Simulation summary

| Crystal | Space group | Case | Theory | Remark | Result |
|---|---|---|---|---|---|
| Ir(CH2CHCHCH2)/Ir(100) adsorption system | - | - | r2SCAN+rVV10//rev-vdW-DF2 | the same calculation in rev-vdW-DF2 missed its lab check | formation energy (against Ir(s), CH4(g) and H2(g)) 2.79 eV |
| the gas-phase protolysis Sn(CH3)4 + HI → Sn(CH3)3I + CH4 | - | - | ωB97M-V//ωB97X-D3(BJ) | this method missed its lab check on activation energies | activation enthalpy at 298 K (from separated reactants, singlet path) 80.2 kJ/mol |
| H-terminated Si(110) (apart from the reaction site) | - | gain peak (mostly the Si-H stretch of SiH bonded to Si) in the infrared difference spectrum (after less before, reacting groups only, field normal to the surface, 20 cm-1 line width) of the step SiH3* → SiH* + H2(g) (at two bonded surface atoms (Si-SiH3 and Si-H)), simulation cell of 1.3 nm² | r2SCAN+rVV10 | not checked against measurements; the product may have lower forms | infrared intensity gained (per cell, as that of one line of the same height) 7.5 km/mol |
| the reaction CNH2* → CNH* + H* on Al-terminated Ni2Al3(10-11) | - | - | optB88-vdW//rev-vdW-DF2 | the same calculation in rev-vdW-DF2 missed its lab check | activation barrier from the adsorbed reactant 1.68 eV |
| monoclinic ZrO2 | P21/c | Os on Zr's site, charge -3, spin 1/2, about C1 symmetry, nucleus: Os with 4 O at 1.97 to 2.09 Å and 1 Zr at 2.64 Å, part of the defect and with the most spin | DD-PBE0 on HSE06 geometries | transition-metal guests' couplings missed their lab check; this charge is never the stable one; the orbital term is left out, and may be large; the isotropic part lacks core polarization | axial ¹⁸⁹Os hyperfine coupling b (A∥ = a + 2b) -74.6 MHz |
| polar-face SiO2/4H-SiC interface model 4 | - | C atom (bonded to 1 C at 1.64 Å and 3 Si at 1.90 to 1.94 Å; 1.7 Å from the defect's centre; 1.3 Å into the 4H-SiC from the interface at the Si face (0001) of 4H-SiC) at a regular C-C bond with added F (charge -1; 0.2 Å into the 4H-SiC from the interface at the Si face (0001) of 4H-SiC) in a stack | DFT-HSE06 | one small model of the interface; the passivant doesn't stay bonded at the defect | intrinsic-atomic-orbital (IAO) charge of C (ground state) -0.80 e |
| a-GaZnO (Ga:Zn = 2:1) | - | Ga atom (bonded to 4 O; 3.40 Å from the defect) at an O vacancy holding one H (charge +1; as H on metal; the missing O was bonded to 2 Ga and 1 Zn; nearest metals Zn at 1.7 Å, Ga at 1.8 Å, Ga at 3.1 Å, Ga at 3.3 Å and Ga at 3.3 Å) | LAK on r2SCAN geometries | such values missed their lab check; a learned potential made the glass; the sign means little, as η is near 1 | quadrupole coupling C_Q of ⁷¹Ga 16.1 MHz |
| gas-phase silylation ScCp2Cl + Si2H6 → Sc(SiH3)Cp2 + SiH3Cl | - | - | transition-state theory with Eckart tunneling on ωB97M-V//ωB97X-D3(BJ) | not checked against measurements | log10 of the reaction probability per collision (100 °C, high-pressure limit) -21.4; log10 of the reaction probability per collision (200 °C, high-pressure limit) -18.3; log10 of the reaction probability per collision (300 °C, high-pressure limit) -16.3; log10 of the reaction probability per collision (400 °C, high-pressure limit) -14.9 |